Simulation summary

[PBEsol ΔSCF on r²SCAN+rVV10 geometries] clean m-HfO₂(-111), F atom (bonded to Cl) of intact adsorbed ClF3, θ = 0.76 nm⁻² (remark: not checked against measurements; at best metastable, as a reacted form is lower; less sure, as electrons probably drifted into a level that the hole pulls down): F 1s core-level shift relative to F bonded to Cl in gas-phase ClF₃ (heavy-atom neighbor at 1.61 Å) = -5.01 eV